Simulation summary

[LDA] Au1 Pd14 Sc1 (P4/mmm), neutral v_{Pd} (site 3 of 5), calculated in a cell of 32 atoms: DOS near E_F (about ±0.4 eV) = 1.365 states/eV per atom
[HISS] Ge4 Sc3 (Cmcm), neutral Ge_{i}, calculated in a cell of 42 atoms: DOS near E_F (about ±0.4 eV) = 0.267 states/eV per atom
[HSE06] Ba4 O12 Sn3 Sr1 (Im-3m) (remark: doubtful: a missing or small moment may come from starting with too little spin, or none): DOS near E_F (about ±0.4 eV) = 0.655 states/eV per atom
[optB88-vdW] Pt3 Se8 Ti1 (P-3m1), neutral F_{i}, calculated in a cell of 36 atoms: DOS near E_F (about ±0.4 eV) = 0.186 states/eV per atom
[vdW-DF2] In1 N2 Ti3 (P6_3/mmc): DOS near E_F (about ±0.4 eV) = 0.556 states/eV per atom
[MVS] Ag2 Au9 Pd1 (P4/mmm), Pt_{Au} (site 3 of 4), 1 of 36 replaced: DOS near E_F (about ±0.4 eV) = 0.263 states/eV per atom
[r²SCAN+D3(BJ)] O8 Rb1 (P4/mmm), neutral O_{i}, calculated in a cell of 36 atoms: DOS near E_F (about ±0.4 eV) = 0.599 states/eV per atom
[PBEsol] Pt1 S2 Sn1 Te2 (Imm2): DOS near E_F (about ±0.4 eV) = 0.280 states/eV per atom
[rev-vdW-DF2] Sn5 Te6 (C2/m), Sb_{Sn} (site 1 of 3), 1 of 15 replaced: DOS near E_F (about ±0.4 eV) = 0.488 states/eV per atom
[rev-vdW-DF2] LaMnRuP2 (I-4m2), neutral P interstitial, 25-atom cell: DOS near E_F (about ±0.4 eV) = 0.610 states/eV per atom
[PBEsol] Mo1 Si8 Ti6 W1 (Cmmm): DOS near E_F (about ±0.4 eV) = 0.605 states/eV per atom, excess enthalpy over a mechanical mixture of Pmmm Ti3MoSi4 and Pmmm Ti3WSi4 = -0.469 meV atom⁻¹
[HSE06] Ca1 Ir1 La1 Sr2 (P4/mmm), Au_{Ir}, 1 of 6 replaced: DOS near E_F (about ±0.4 eV) = 0.679 states/eV per atom
[r2SCAN] C4 Ti2 V1 W1 (P-1), Zr_{W}, 1 of 4 replaced: DOS near E_F (about ±0.4 eV) = 0.369 states/eV per atom
[PBEsol] rock-salt YSe (Fm-3m), neutral Y vacancy, 32-atom cell: DOS near E_F (about ±0.4 eV) = 0.462 states/eV per atom
[rVV10] Se3 V2 (C2/m): DOS near E_F (about ±0.4 eV) = 0.581 states/eV per atom
[HSE06] Ge2 P1 Ti3 Zr3 (P-62m), W_{Ti}, 1 of 9 replaced: DOS near E_F (about ±0.4 eV) = 0.350 states/eV per atom